First-principles data

Mn(HSO4)2·H2O (space group P21/c) by r2SCAN+U+rVV10 → net magnetic moment μ 0.00 Bohr magnetons per atom
EuYb2SbI3 (space group #123) by r2SCAN+rVV10 → net magnetic moment μ 1.00 Bohr magnetons per atom
Na2InUCl8 (space group #10) by r2SCAN+U → net magnetic moment μ 0.25 Bohr magnetons per atom
Rb2GdIrO6 (space group Fm-3m) by r2SCAN → net magnetic moment μ 0.00 Bohr magnetons per atom
La8CoRh2Cu (space group #10) by r2SCAN → net magnetic moment μ 0.04 Bohr magnetons per atom
Li4Ni3Mn3Te2O16 (space group #8) by r2SCAN+U → net magnetic moment μ 0.18 Bohr magnetons per atom
Sc3Mg2In3 (space group #71) by r2SCAN → net magnetic moment μ 0.00 Bohr magnetons per atom
MnRuIrGe (space group #216) by r2SCAN → net magnetic moment μ 0.00 Bohr magnetons per atom
RbAgCoCl4 (space group #11) by r2SCAN+U+rVV10 → net magnetic moment μ 0.00 Bohr magnetons per atom
K2RuO3(OH)2 (space group #19) by r2SCAN → net magnetic moment μ 0.00 Bohr magnetons per atom
La4Fe3C5 (space group #12) by r2SCAN → net magnetic moment μ 0.00 Bohr magnetons per atom
Cs3VOF5 (space group #107) by r2SCAN+U → net magnetic moment μ 0.10 Bohr magnetons per atom
Co2MoGa (space group #123) by r2SCAN → net magnetic moment μ 0.00 Bohr magnetons per atom
Cs4NaCe3Se8 (space group #166) by r2SCAN+rVV10 → net magnetic moment μ 0.06 Bohr magnetons per atom
Fe5Pt6Ga (space group #71) by r2SCAN → net magnetic moment μ 1.51 Bohr magnetons per atom
Na3CeU3Se8 (space group #166) by r2SCAN+rVV10 → net magnetic moment μ 0.60 Bohr magnetons per atom
Ba3Fe2ScO9 (space group #164) by r2SCAN+U → net magnetic moment μ 0.47 Bohr magnetons per atom
La5AgSn3 (space group P63/mcm) by r2SCAN → net magnetic moment μ 0.22 Bohr magnetons per atom
Li2BiPuO6 (space group #148) by r2SCAN → net magnetic moment μ 0.00 Bohr magnetons per atom
W3Cr5 (space group #38) by r2SCAN → net magnetic moment μ 0.01 Bohr magnetons per atom
YbMnSi (space group #62) by r2SCAN → net magnetic moment μ 0.00 Bohr magnetons per atom
Nb6Mo5Co (space group #71) by r2SCAN → net magnetic moment μ 0.00 Bohr magnetons per atom
Ca2MnIr4P3 (space group #115) by r2SCAN → net magnetic moment μ 0.00 Bohr magnetons per atom
Yb6IrO12 (space group #148) by r2SCAN → net magnetic moment μ 0.47 Bohr magnetons per atom